Simulation summary

Formula, Space group, Theory, V/N [A^3/atom]
Sc3AlN4, P-43m, DFT-PBEsol, 13
LiNaTa2O6, R3, DFT-PBE, 12